r2SCAN+rVV10 run on (101) face of α-cristobalite (SiO2) bearing 4.9 single silanols (≡Si–OH) per square nanometre, reaction O-H* + In(acac)3 → O-In(acac)2* + Hacac (first ligand exchange), simulation box cross-sectional area: 1.63 nm2 finished: Hirshfeld net atomic charge of the reacting indium in the activated complex = 0.67 e, vacuum-aligned highest occupied eigenvalue of the slab in the final state without any gas-phase product = -5.97 eV, E_LUMO − E_vac of the slab after reaction, with any gaseous byproduct removed = -2.54 eV, change in slab dipole per cell along the outward normal from before to after the step, once any volatile product has left = 0.76 e Å